Computed values

## low-density a-InGaZnO<sub>4</sub> (ρ = 5.53 g/cm³), O atom (bonded to 2 Ga and 1 Zn; 3.64 Å from the defect) at interstitial H (charge -1; as H on metal; nearest metals Zn at 1.6 Å, Zn at 1.7 Å, In at 2.3 Å, Ga at 3.3 Å and Zn at 3.5 Å)
HSE06 on r²SCAN geometries results
remark: such values missed their lab check; a learned potential made the glass; usually not the lowest form at this charge
¹⁷O quadrupole coupling C_Q (eQV_zz/h): 5.73 MHz